With BEEF-vdW, we obtain for NbV₄ (R3̄m, no. 166) (at 12 GPa) a cell volume per atom of 13.6 Å³ per atom.